First-principles data

DFT-r2SCAN predicts that an In atom (bonded to 5 O; to 4 O without the defect; 3.10 Å from the defect) at interstitial H (charge -1; as a hydroxyl; nearest metals Ga at 2.4 Å, In at 2.6 Å, In at 2.7 Å, Ga at 2.7 Å and Ga at 2.9 Å) in amorphous InGaZnO4 of low density (5.53 g/cm³) (remark: such values missed their lab check, which had only other elements; a learned potential made the glass; metals trap two of the electrons, and in HSE06 such forms are almost never as stable as charge +1) has a ¹¹⁵In nuclear quadrupole coupling constant (C_Q) of -347 MHz and a ηQ of 0.39.